First-principles data

With MACE-MPA-0 (machine-learned potential), we obtain for V4Ti4C3N (I4mm) a VRH shear modulus G of 128.8 GPa, a Young's modulus E in the Hill approximation of 326.3 GPa, a single-crystal elastic constant C11 of 460.2 GPa, a single-crystal elastic constant C12 of 141.0 GPa, a single-crystal elastic constant C13 of 135.2 GPa and a single-crystal elastic constant C33 of 365.7 GPa.
With SevenNet-0 (machine-learned potential), we obtain for GaSc5N6 (Pmmm) a VRH shear modulus G of 111.2 GPa, a Young's modulus E in the Hill approximation of 281.5 GPa, a Hill-averaged Poisson ratio of 0.266, a longitudinal wave velocity of the polycrystalline aggregate of 8.622 km s⁻¹, a transverse sound velocity vt of the polycrystalline aggregate of 4.870 km s⁻¹ and a Debye temperature derived from elastic moduli of 721.4 K.
With MACE-MPA-0 (machine-learned potential), we obtain for BaSrHf3O8 (Cm) a VRH shear modulus G of 42.39 GPa, a Young's modulus E in the Hill approximation of 112.0 GPa, a Hill-averaged Poisson ratio of 0.321, a longitudinal wave velocity of the polycrystalline aggregate of 4.769 km s⁻¹, a transverse sound velocity vt of the polycrystalline aggregate of 2.450 km s⁻¹ and a Debye temperature derived from elastic moduli of 323.7 K.
With PET-OMAD-S (machine-learned potential), we obtain for SrSn2Se3 (P-3m1) a VRH shear modulus G of 25.75 GPa, a Young's modulus E in the Hill approximation of 65.58 GPa, a single-crystal elastic constant C11 of 80.79 GPa, a single-crystal elastic constant C12 of 25.53 GPa, a single-crystal elastic constant C13 of 38.77 GPa and a single-crystal elastic constant C33 of 66.46 GPa.
With PET-MAD-S 1.6 (machine-learned potential), we obtain for K3Cs3TeS2Se3 (R3) a VRH shear modulus G of 7.64 GPa, a Young's modulus E in the Hill approximation of 19.51 GPa, a single-crystal elastic constant C11 of 26.01 GPa, a single-crystal elastic constant C12 of 13.60 GPa, a single-crystal elastic constant C13 of 8.03 GPa and a single-crystal elastic constant C33 of 22.01 GPa.
With PET-MAD-S 1.6 (machine-learned potential), we obtain for HgCs2F5 (P4/mmm) a VRH shear modulus G of 9.29 GPa, a Young's modulus E in the Hill approximation of 24.22 GPa, a single-crystal elastic constant C11 of 32.79 GPa, a single-crystal elastic constant C12 of 6.77 GPa, a single-crystal elastic constant C13 of 14.20 GPa and a single-crystal elastic constant C33 of 60.30 GPa.
Calculations on Na2CoSnO4 (P2/m) with MACE-MPA-0 (machine-learned potential) yield a VRH shear modulus G of 52.11 GPa, a Young's modulus E in the Hill approximation of 131.7 GPa, a Hill-averaged Poisson ratio of 0.263, a longitudinal wave velocity of the polycrystalline aggregate of 5.707 km s⁻¹, a transverse sound velocity vt of the polycrystalline aggregate of 3.235 km s⁻¹ and a Debye temperature derived from elastic moduli of 467.9 K.
Calculations on BeCdGe2As4 (I-4) with PET-OMat-S (machine-learned potential) yield a VRH shear modulus G of 33.32 GPa, a Young's modulus E in the Hill approximation of 84.04 GPa, a single-crystal elastic constant C11 of 89.34 GPa, a single-crystal elastic constant C12 of 43.77 GPa, a single-crystal elastic constant C13 of 43.15 GPa and a single-crystal elastic constant C33 of 89.03 GPa.